Simulation summary

HfTi₂SiO₈ [Cmm2, no. 35] by HSE -> calculated widest DOS gap near the Fermi level EF 3.405 eV, calculated energy of the lowest unoccupied state relative to the highest occupied state 3.405 eV
(110) Ir₄CoAl₅ surface [P4/mmm, no. 123], 4.2 Å thin film by HSE12s (remark: doubtful: it includes the strain energy of another functional's geometry) -> γ_surf 2.30 J/m2
SrMg6In6 [C2/m], neutral In interstitial, 26-atom cell by HSE -> electronic DOS in a window of about ±0.4 eV centered on the Fermi energy 0.309 states/eV per atom
(112̄0) Mn₄ZnGaC₂ surface [P6̄m2, no. 187], 5.7 Å thin film by PET-OMat-S (machine-learned potential) -> γ_surf 1.94 J/m2
ordered Zr₂Ga₀.₅Al₀.₅ [P4/mcc, no. 124] by r²SCAN -> electronic DOS in a window of about ±0.4 eV centered on the Fermi energy 1.055 states/eV per atom
InCuFe₂Se₄ [I4̄2m, no. 121], substitutional mercury on the indium site, 1 in every 4 substituted by r2SCAN+rVV10 (remark: doubtful) -> net spin magnetic moment per cell 0.000 μ_B, max. atomic spin moment ms 3.354 μ_B
(112̄0) AgCuAl₄ surface [P3m1, no. 156], 4.2 Å thin film by HISS (remark: doubtful: the cells may differ in a second way, such as a distortion that only some of them made, so their differences needn't come from the stated change) -> electronic DOS in a window of about ±0.2 eV centered on the Fermi energy 0.398 states/eV per atom
Cd2ZnS2Te [Cm], (010) surface, 6.2 Å film by r2SCAN+SOC -> CBM depth below vacuum 3.67 eV